First-principles data

ZrTiSi2 (Pmn21); PBEsol; lattice constant a 3.702 Å; lattice constant b 6.697 Å; lattice constant c 5.139 Å; density 5.090 g/cm³; mean distance to the nearest neighbour 2.526 Å; shortest distance between two atoms 2.428 Å
AsGa₃P₂ (Cmc2₁), Zn at the Ga position (Zn_Ga) (site 2 of 3), with 16.7% zinc; PBEsol; lattice constant a 3.856 Å; lattice constant b 20.11 Å; lattice constant c 6.414 Å; mean distance from the doped site to its 4 nearest neighbours 2.373 Å; change in volume per atom -0.761 %